Calculations on the RaAuAs(10-11) surface [P-6m2] with r2SCAN+rVV10 yield a surface energy of 0.77 J/m^2.

Calculations on 4H-SiC:Al ([Al] = 10^19.95 cm⁻³, growth temperature 1900 °C, anion share 1) with HSE06 defect energies in mass action (remark: in holes, at the solubility limit) yield a log₁₀ of the upper limit on doping in cm⁻³ of 18.85.

With r2SCAN+rVV10, we obtain for the LaAu2(121) surface [Imma] a vacuum work function of 3.33 eV.

With r²SCAN, we obtain for MgRhSb [Pnma] a ΔHf of -0.52 eV/atom.

Calculations on SiO2 [P3_121] with r2SCAN+rVV10 yield a net magnetic moment μ of 0.00 μ_B/atom.

Calculations on NiAs-type NiBi [P63/mmc] with r²SCAN yield a D_calc of 11.56 g/cm^3, a formation energy with respect to competing phases of 24 meV/atom, a cohesive energy per atom of 3.44 eV/atom and a density of states at the Fermi energy of 0.63 per eV per atom.

Calculations on La2NiI [P6_3/mmc] (no spin) with r2SCAN+rVV10 yield a D_calc of 6.25 g/cm^3, a cohesive energy per atom of 4.52 eV/atom and a density of states at the Fermi energy of 0.791 per eV per atom.

With r2SCAN+rVV10, we obtain for GaOBr [Pca2_1] a volume per atom of 21.1 Å3/atom.

Calculations on the point defect H(i) in PaO(PO4) [C2/c] with r2SCAN, against HSE06's band edges yield a donor level of interstitial hydrogen below the conduction-band minimum of 1.34 eV, an acceptor transition level relative to the valence band maximum of 4.97 eV and a depth of the defect's deepest level from the nearer band edge of 1.34 eV.

With r²SCAN, we obtain for NaB2AsO6 [Pna2_1] a calculated energy band gap of 4.89 eV.

With r²SCAN, we obtain for Li3AgCl4 [R3m] a ΔHf of -1.64 eV/atom.

Calculations on Tb2Mo4Al3C3 [C2/m] with r²SCAN yield a ΔHf of -0.45 eV/atom.

With r2SCAN+rVV10, we obtain for Ca4AsCl5 [Cmmm] a D_calc of 2.52 g/cm^3 and a cohesive energy per atom of 4.30 eV/atom.

Calculations on the ZnInAlSe4(001) surface [I-4] with band alignment in G0W0 (on r2SCAN's bands) yield a G₀W₀ ionization energy (IE) of the lowest-energy facet of 6.91 eV and a depth of the G0W0 quasiparticle conduction band edge below the vacuum level of 4.08 eV.

Calculations on the neutral point defect v(O) in Sr2AlNbO6 [R-3m] (O-rich) with r²SCAN yield a defect formation enthalpy ΔHf of 6.11 eV.

Calculations on ZrNbSe4 [P2/m] with optB86b-vdW yield a volume per atom of 23.1 Å3/atom.

With r²SCAN, we obtain for Ni6Ge2Si [P-62m] a D_calc of 8.40 g/cm^3, a formation energy with respect to competing phases of -13 meV/atom, a cohesive energy per atom of 4.85 eV/atom and a density of states at the Fermi energy of 0.26 per eV per atom.

With our DFT code (PBEsol), we obtain for Si: silicon with 1 As and 3 Si added, in charge state +2, structure 73aafb an E_rel (start = 0) of -0.52 eV.

Calculations on Au3In-covered Au(111) at P = 100 Pa and T = 300 °C with VASP (RPBE) (remark: counted from water less hydrogen) yield an O adsorbate energy of 2.26 eV.

Calculations on beryllium-doped GaP with a dopant concentration of 10^18.95 cm⁻³, grown at 1000 °C with anion share 0.45 and a hydrogen partial pressure of 10^0 bar with our DFT code (r2SCAN) (remark: in holes, at the solubility limit) yield a log₁₀ of the upper limit on doping in cm⁻³ of 20.29.

Calculations on Rh3Ga2Ge5 [I4/mmm] with r²SCAN yield a D_calc of 8.26 g/cm^3, a formation energy with respect to competing phases of 8 meV/atom, a cohesive energy per atom of 4.54 eV/atom and a density of states at the Fermi energy of 0.21 per eV per atom.

Calculations on Si doped with 3×10¹⁴ cm⁻³ As under −0.4% strain with VASP (r2SCAN) (remark: the next with an even envelope) yield an energy separation to the next level of 9.74 meV.

With r²SCAN, we obtain for the LaMgPd2(331) surface [Fm-3m] a surface energy of 0.86 J/m^2.

With r²SCAN, we obtain for Sr2ZnSi2O7 [P-42_1m] a net magnetic moment μ of 0.00 μ_B/atom.

Calculations on the PrNiSi(110) surface [I4_1md] (no spin) with r²SCAN yield a vacuum work function of 3.52 eV.

Calculations on the Au(211) surface [Fm-3m] with GGA-PBE yield a vacuum work function of 5.09 eV. Experimentally, Au (Fm-3m) has a work function of 5.1 eV (photoelectric).

With r²SCAN, we obtain for Na3PO4 [P-42_1c] a D_calc of 2.84 g/cm^3, a formation energy with respect to competing phases of 36 meV/atom and a cohesive energy per atom of 4.58 eV/atom.

With r2SCAN+rVV10, we obtain for cubic spinel CuIn5S8 a net magnetic moment μ of 0.00 μ_B/atom.

Calculations on Sr3InRhO6 [R-3c] with r2SCAN (on a learned potential's structures, which DFT didn't relax again where its forces were small, with any size correction from that potential's own relaxations) yield an Em(Cu_i) of 0.61 eV.

With r2SCAN+rVV10, we obtain for Hf4HgC3Bi2 [P-3m1] a net magnetic moment μ of 0.00 μ_B/atom.

With DD-r2SCANH, we obtain for NaOH [Cmc2_1] an excess of the smallest direct bandgap over the fundamental bandgap at the DD-r2SCANH level of 0.21 eV.

With r²SCAN, we obtain for CoBe7Al4 [R-3m] a volume per atom of 10.2 Å3/atom.